Computed values

Within GGA-PBEsol, Al substituting for Sn in Ca6Sn2NS (space group Fm-3m) (1 in 8) is found to have a D(E) averaged from about 0.4 eV below to about 0.4 eV above E_F of 0.498 states/eV per atom.

A neutral strontium antisite on the bismuth site (site 1 of 3) in Bi3OSr5 (space group Fmmm) (calculated in a cell of 36 atoms) was studied in r²SCAN (remark: doubtful: the average over energy may be far from the value at the Fermi level itself, and can even change the other way), where its D(E) averaged from about 0.4 eV below to about 0.4 eV above E_F equals 0.229 states/eV per atom.

Within HSE, substitutional antimony on the molybdenum site (11-fold site) in Al8Mo3 (space group C2/m) (1 of 9 replaced) (remark: doubtful: the cell isn't fully relaxed) is found to have a D(E) averaged from about 0.4 eV below to about 0.4 eV above E_F of 0.157 states/eV per atom.

Substitutional indium on the germanium site (next to 3 Ir and 6 Mg) in GeIrMg (space group P-62m) (1 of 9 replaced) was studied in GGA-PBEsol, where its D(E) averaged from about 0.4 eV below to about 0.4 eV above E_F equals 0.334 states/eV per atom.

A neutral Au vacancy in Mg4Pt2PdAu (space group R-3m) (32-atom cell) was studied in rev-vdW-DF2, where its D(E) averaged from about 0.4 eV below to about 0.4 eV above E_F equals 0.340 states/eV per atom.

A neutral indium-site vacancy in Au2InMg7 (space group I4/mmm) (calculated in a cell of 50 atoms) was studied in GGA-PBEsol, where its D(E) averaged from about 0.4 eV below to about 0.4 eV above E_F equals 0.386 states/eV per atom.

Within r²SCAN, Al substituting for B in LaNi4B (space group P-31m) (1 in 6) is found to have a D(E) averaged from about 0.4 eV below to about 0.4 eV above E_F of 0.577 states/eV per atom.

MgSn2 (space group R32) was studied in DFT-LDA (remark: doubtful), where its D(E) averaged from about 0.4 eV below to about 0.4 eV above E_F equals 0.415 states/eV per atom.

Within WC, a neutral gold-site vacancy (next to 2 Au, 8 Pd and 2 Sc) in Au5Pd5Sc2 (space group C2/m) (calculated in a cell of 36 atoms) is found to have a D(E) averaged from about 0.4 eV below to about 0.4 eV above E_F of 0.337 states/eV per atom.

Substitutional nickel on the iridium site in IrLa2Pd (space group Fm-3m) (1 of 8 replaced) was studied in DFT-LDA, where its D(E) averaged from about 0.4 eV below to about 0.4 eV above E_F equals 0.645 states/eV per atom.

Within DFT-LDA, VPd5Au2 (space group I4/mmm) is found to have a D(E) averaged from about 0.4 eV below to about 0.4 eV above E_F of 0.899 states/eV per atom.

Substitutional lithium on the copper site (next to 4 Ag and 8 Al) in AgAl12Cu3 (space group Fmmm) (1 of 6 replaced) was studied in HSE, where its D(E) averaged from about 0.4 eV below to about 0.4 eV above E_F equals 0.254 states/eV per atom.